## CuIr2Y2 [Immm]
PBEsol + SOC results
plasma energy ħω_p along a: 3.5 eV
ωp (E ∥ b): 3.5 eV
plasma frequency ωp along c: 3.5 eV

## hcp nickel
DFT-PBEsol results
Drude plasma energy ħω_p in the majority-spin channel: 5.0 eV
majority-spin DOS at EF: 0.17 per eV per atom
majority-spin electron–phonon coupling constant λ: 0.063
majority-spin transport electron-phonon coupling constant: 0.063
minority-spin plasma energy: 4.3 eV
minority-spin DOS at EF: 1.99 per eV per atom